DFT results

Q: What does SevenNet-0 (machine-learned potential) give for LaRhZn (P-62m)?
A: The arithmetic mean of the Voigt and Reuss shear moduli is 15.68 GPa, the isotropic Young's modulus in the Voigt–Reuss–Hill (VRH) scheme is 44.29 GPa, the elastic stiffness c11 is 95.22 GPa, the elastic stiffness c12 is 67.68 GPa, the elastic stiffness c13 is 83.05 GPa and the elastic stiffness c33 is 121.5 GPa.

Task: estimate the SevenNet-l3i5 (machine-learned potential) result for NiAg3 (P63/mmc, hexagonal).
Answer: arithmetic mean of the Voigt and Reuss shear moduli 40.36 GPa, isotropic Young's modulus in the Voigt–Reuss–Hill (VRH) scheme 109.2 GPa, elastic stiffness c11 180.0 GPa, elastic stiffness c12 105.5 GPa, elastic stiffness c13 82.74 GPa and elastic stiffness c33 212.3 GPa

Q: What does PET-OMat-S (machine-learned potential) give for Fe3Co3PdNi5 (Pmm2, orthorhombic)?
A: The arithmetic mean of the Voigt and Reuss shear moduli is 87.26 GPa, the isotropic Young's modulus in the Voigt–Reuss–Hill (VRH) scheme is 221.9 GPa, the Voigt-Reuss-Hill Poisson ratio ν_VRH is 0.272, the longitudinal wave speed c_L in a polycrystal is 5.559 km/s, the aggregate shear-wave velocity V_S is 3.113 km/s and the Θ_D (elastic) is 457.9 K.

Q: What does PBEsol give for AgAuZnSiTe4 (I-4, tetragonal)?
A: The arithmetic mean of the Voigt and Reuss shear moduli is 17.22 GPa, the isotropic Young's modulus in the Voigt–Reuss–Hill (VRH) scheme is 46.65 GPa, the elastic stiffness c11 is 66.92 GPa, the elastic stiffness c12 is 44.02 GPa, the elastic stiffness c13 is 47.37 GPa and the elastic stiffness c33 is 69.78 GPa.

Q: What does MACE-MPA-0 (machine-learned potential) give for Pb3Si (Pmma)?
A: The arithmetic mean of the Voigt and Reuss shear moduli is 4.91 GPa, the isotropic Young's modulus in the Voigt–Reuss–Hill (VRH) scheme is 14.07 GPa, the Voigt-Reuss-Hill Poisson ratio ν_VRH is 0.432, the longitudinal wave speed c_L in a polycrystal is 2.340 km/s, the aggregate shear-wave velocity V_S is 0.810 km/s and the Θ_D (elastic) is 83.03 K.

Task: estimate the PET-OMat-S (machine-learned potential) result for cesium cyanide (CsCN) (R3m, rhombohedral).
Answer: arithmetic mean of the Voigt and Reuss shear moduli 11.57 GPa, isotropic Young's modulus in the Voigt–Reuss–Hill (VRH) scheme 27.48 GPa, elastic stiffness c11 25.88 GPa, elastic stiffness c12 3.94 GPa, elastic stiffness c13 9.08 GPa and elastic stiffness c33 41.80 GPa

Task: estimate the BEEF-vdW result for helium (He) (P63/mmc, hexagonal) (under 1.5 GPa pressure) (remark: doubtful: the result may have an error that comes from the set-up or the analysis).
Answer: arithmetic mean of the Voigt and Reuss shear moduli 3.39 GPa, isotropic Young's modulus in the Voigt–Reuss–Hill (VRH) scheme 9.40 GPa, elastic stiffness c11 18.29 GPa and elastic stiffness c12 14.13 GPa

Q: What does PET-OMAD-S (machine-learned potential) give for Ga7Ge5 (Cm, monoclinic) (remark: doubtful)?
A: The arithmetic mean of the Voigt and Reuss shear moduli is 23.12 GPa, the isotropic Young's modulus in the Voigt–Reuss–Hill (VRH) scheme is 62.84 GPa, the Voigt-Reuss-Hill Poisson ratio ν_VRH is 0.359, the longitudinal wave speed c_L in a polycrystal is 4.014 km/s, the aggregate shear-wave velocity V_S is 1.881 km/s and the Θ_D (elastic) is 240.4 K.

Task: estimate the SevenNet-0 (machine-learned potential) result for Ti3PbO (Pm-3m).
Answer: arithmetic mean of the Voigt and Reuss shear moduli 47.21 GPa, isotropic Young's modulus in the Voigt–Reuss–Hill (VRH) scheme 130.6 GPa, elastic stiffness c11 230.0 GPa, elastic stiffness c12 164.4 GPa, elastic stiffness c44 60.25 GPa and Voigt-Reuss-Hill Poisson ratio ν_VRH 0.383

Q: What does PET-MAD-S 1.6 (machine-learned potential) give for Ga4AlP3Sb2 (Imm2)?
A: The arithmetic mean of the Voigt and Reuss shear moduli is 39.87 GPa, the isotropic Young's modulus in the Voigt–Reuss–Hill (VRH) scheme is 99.49 GPa, the Voigt-Reuss-Hill Poisson ratio ν_VRH is 0.248, the H_V (empirical estimate) is 6.020 GPa, the longitudinal wave speed c_L in a polycrystal is 5.119 km/s and the aggregate shear-wave velocity V_S is 2.964 km/s.

Q: What does SevenNet-l3i5 (machine-learned potential) give for ordered Hf0.5ZrTi0.5N (Pm, monoclinic)?
A: The arithmetic mean of the Voigt and Reuss shear moduli is 32.31 GPa, the isotropic Young's modulus in the Voigt–Reuss–Hill (VRH) scheme is 91.31 GPa, the Voigt-Reuss-Hill Poisson ratio ν_VRH is 0.413, the longitudinal wave speed c_L in a polycrystal is 5.245 km/s, the aggregate shear-wave velocity V_S is 2.017 km/s and the Θ_D (elastic) is 274.8 K.

Q: What does EAM (force field) give for ZrTaAl (P63/mmc, hexagonal)?
A: The arithmetic mean of the Voigt and Reuss shear moduli is 21.50 GPa, the isotropic Young's modulus in the Voigt–Reuss–Hill (VRH) scheme is 60.61 GPa, the elastic stiffness c11 is 162.0 GPa, the elastic stiffness c12 is 108.1 GPa, the elastic stiffness c13 is 68.52 GPa and the elastic stiffness c33 is 187.4 GPa.

Q: What does SevenNet-0 (machine-learned potential) give for Cd5MnPt6 (Immm, orthorhombic)?
A: The arithmetic mean of the Voigt and Reuss shear moduli is 27.13 GPa, the isotropic Young's modulus in the Voigt–Reuss–Hill (VRH) scheme is 76.78 GPa, the Voigt-Reuss-Hill Poisson ratio ν_VRH is 0.415, the longitudinal wave speed c_L in a polycrystal is 3.586 km/s, the aggregate shear-wave velocity V_S is 1.368 km/s and the Θ_D (elastic) is 179.4 K.

Q: What does vdW-DF3-opt2 give for Ba2ZnSeO6 (Fm-3m, cubic)?
A: The arithmetic mean of the Voigt and Reuss shear moduli is 55.49 GPa, the isotropic Young's modulus in the Voigt–Reuss–Hill (VRH) scheme is 145.0 GPa, the elastic stiffness c11 is 157.8 GPa, the elastic stiffness c12 is 108.3 GPa, the elastic stiffness c44 is 94.44 GPa and the Voigt-Reuss-Hill Poisson ratio ν_VRH is 0.306.

Q: What does CHGNet 0.3.0 (machine-learned potential) give for CuMn2IO6 (R3)?
A: The arithmetic mean of the Voigt and Reuss shear moduli is 16.89 GPa, the isotropic Young's modulus in the Voigt–Reuss–Hill (VRH) scheme is 46.56 GPa, the elastic stiffness c11 is 128.4 GPa, the elastic stiffness c12 is 87.62 GPa, the elastic stiffness c13 is 33.45 GPa and the elastic stiffness c33 is 68.37 GPa.

Task: estimate the rev-vdW-DF2 result for Zn2In2S2Se3 (P-3m1, trigonal).
Answer: arithmetic mean of the Voigt and Reuss shear moduli 16.92 GPa, isotropic Young's modulus in the Voigt–Reuss–Hill (VRH) scheme 44.18 GPa, elastic stiffness c11 80.58 GPa, elastic stiffness c12 34.16 GPa and elastic stiffness c13 15.86 GPa